When the gas-phase reaction SiH2(NEt2)2 + NH3 → SiH(NH2)(NEt2)2 + H2 is calculated with ωB97M(2)//PBE0-D3(BJ), the enthalpy of reaction at 298 K is -57.0 kJ mol⁻¹.